r2SCAN+rVV10 run on cubic caesium magnesium fluoride (CsMgF3) (No. 221) finished: theoretical least direct gap = 8.02 eV